Simulation summary

Ge2SnN4 (R3m, no. 160) / r2SCAN / average electron effective mass: 0.13 mₑ
Ga3AlIn4S4Se4 (Pm, no. 6) / PBE+D3(BJ) / average electron effective mass: 0.14 mₑ
CdTeMoO6 (P-421m) / PBE / average electron effective mass: 1.54 mₑ
Hf2ZrS6 (C2/m), sheet, 1 layer / PBE+D3(BJ) (remark: doubtful) / average electron effective mass: 0.45 mₑ
HfZrGeSiO8 (I-4) / PW91 / average electron effective mass: 1.46 mₑ
ScCl3 (R-3, no. 148), isolated sheet, 2L / r2SCAN+D3(BJ) / average electron effective mass: 2.25 mₑ
La2AlGaO6 (R-3) / PBE (remark: doubtful) / average electron effective mass: 2.02 mₑ
Pb2KCsBr6 (Amm2, no. 38) / PBEsol / average electron effective mass: 0.25 mₑ
MgZnCl4 (C2/m), sheet, 2 layers / PBE+D3(BJ) / average electron effective mass: 0.45 mₑ
Hf2SnS6 (C2/m), sheet, 1 layer / rSCAN / average electron effective mass: 0.47 mₑ
In3ScO6 (R3, no. 146) / LDA / average electron effective mass: 0.28 mₑ
Mg4K4SbAs3 (I4mm, no. 107) / LDA / average electron effective mass: 0.14 mₑ
Ga3Te2Se (C2/m) / PBE+D3(BJ) / average electron effective mass: 0.21 mₑ
Al2TaNbO8 (P2) / PBE / average electron effective mass: 2.52 mₑ
SnSb2Te4 (R-3m), sheet, 2 layers / TPSS / average electron effective mass: 0.10 mₑ
In2Al2GaAs4Sb (Cm) / r2SCAN / average electron effective mass: 0.06 mₑ
W3S5Se (Cm) / PBE+D3(BJ) (remark: doubtful) / average electron effective mass: 0.52 mₑ
Pd3P2S8 (P-3m1, no. 164), isolated sheet, 2L / r2SCAN / average electron effective mass: 2.76 mₑ
BeMg2B2O6 (Pnn2, no. 34) / PBEsol / average electron effective mass: 0.48 mₑ
Zn2AsI (P3m1, no. 156) / PBEsol (remark: doubtful: the gap is so narrow that the bands may be inverted) / average electron effective mass: 0.11 mₑ
InGa2Y3N6 (Cm, no. 8) / PBE / average electron effective mass: 0.18 mₑ
Al6As5P (Cm, no. 8) / optB88-vdW (remark: doubtful) / average electron effective mass: 0.32 mₑ
SnZnO2 (Cm, no. 8) / LDA / average electron effective mass: 0.21 mₑ
KNaTaNbO6 (Pmmm) / revPBE / average electron effective mass: 0.41 mₑ
ordered Mg0.8Zn0.2O (C2/m, no. 12) / PBEsol / average electron effective mass: 0.32 mₑ
WMoO6 (Pmn21), sheet, 1 layer / r2SCAN / average electron effective mass: 0.52 mₑ
Cd3Mg3Se4S2 (Cm, no. 8) / PBE / average electron effective mass: 0.15 mₑ
AlZnScO4 (R3m, no. 160) / PBEsol / average electron effective mass: 0.40 mₑ
Ga4CdMgO8 (F-43m, no. 216) / PBEsol / average electron effective mass: 0.24 mₑ
CdH2O2 (P-3m1, no. 164), isolated sheet, 3L / LDA / average electron effective mass: 0.30 mₑ
ordered ZnS0.2Se0.8 (I-4m2, no. 119) / PBEsol / average electron effective mass: 0.10 mₑ
InGa3Se4 (Cm), sheet, 2 layers / r2SCAN+D3(BJ) / average electron effective mass: 0.16 mₑ